Task: estimate the HSE06 hybrid DFT result for a (110)-oriented NiCo3Mn4 surface (P4/mmm, No. 123) (8.0 Å slab).
Answer: net spin moment 2.6 μ_B/atom

Q: What does r2SCAN meta-GGA give for a (010)-oriented ordered In0.2Ga0.2Al0.6Sb surface (Imm2, No. 44) (6.6 Å slab)?
A: The electron affinity is 4.7 eV.

Task: estimate the HSE06 hybrid DFT result for a (100)-oriented AlSiP3 surface (Pnma, No. 62) (5.9 Å slab) (remark: doubtful: the cells may differ in a second way, such as a distortion that only some of them made, so their differences needn't come from the stated change).
Answer: calculated minimum direct band gap 1.970 eV

Q: What does TM give for a (100)-oriented D022 Al3Nb surface (9.6 Å slab) (remark: doubtful: it includes the strain energy of another functional's geometry)?
A: The γ_surf is 2.4 J m-2.